With r2SCAN+rVV10, averaged at 300 K, we obtain for ordered Mg₀.₅Cd₀.₅O [R3̄m] a direction-averaged hole mass of 1.33 m₀.
With DFT (PBEsol), we obtain for Zn₂BaO₃ [Immm] a calculated density of 6.69 g/cm³ and an E_compound − E_competing phases of 21 meV per atom.
With r2SCAN+U, we obtain for the (010) surface of LiV2O5 [Pmn21] a surface energy of 0.40 J/m^2.
With the study of adsorption in HSE06+D4 (starting from r2SCAN's structures), we obtain for the C15 Mo₂Zr (111) surface a H* adsorption energy ΔE_ads (hybrid DFT, HSE06+D4) of -1.04 eV.
Calculations on ordered Ag₂CdGe₀.₂₅Si₀.₇₅S₄ [I4̄m2] with r2SCANh yield a calculated Eg of 1.92 eV.
Calculations on iodine in an interstitial position (Iᵢ) in Y₂Ba₂O₅ [C2/m] with DFT (r2SCAN) yield a change in cell volume induced by one extra iodine atom of 86.4 Å³ and an I-induced change in net cell magnetic moment (one atom added) of 1 μB.
With r2SCAN+rVV10, we obtain for the Al₁₆Pd₇Nb₆ (111) surface [Fm3̄m] a surface energy of 1.65 J/m^2.
Calculations on In₈Sc₇LaSe₁₆ [C2/m] with HSEsol yield a ΔEf of -1.35 eV atom⁻¹.
With full matrix elements in PBEsol, on HSE06's bands, we obtain for BeCd₄Te₅ [I4̄] (carriers: electrons) an electron mobility μe (full matrix elements) of 1000 cm² V⁻¹ s⁻¹.
With DFT (r2SCAN), we obtain for BiLa₂N [P4/nmm] a highest Γ-point phonon frequency without LO–TO splitting of 474 cm⁻¹.
Calculations on InPdCa [Pnma] with DFT (r2SCAN) yield a calculated density of 6.39 g/cm³, an E_compound − E_competing phases of -26 meV per atom, a cohesive energy per atom of 3.63 eV atom⁻¹ and a total density of states (TDOS) at EF of 0.44 per eV per atom.
With DFT (r2SCAN), we obtain for the (110) surface of NdCu4Al8 [I4/mmm] a surface energy of 1.41 J/m^2.